Computed values

Cd5Cu2Cs4S8 [C2] | HSE | calculated Eg 3.11 eV
HgCu2GeTeS3 [Cm] | HSE | calculated Eg 0.88 eV
BaZrSi3O9 [P-6c2] | HSE | calculated Eg 6.52 eV
CaSrNaGeN3 [C2/m] | HSE | calculated Eg 3.07 eV